1. Al₇P₄Sb₂As (P1, #1): PBEsol bulk modulus K 73 GPa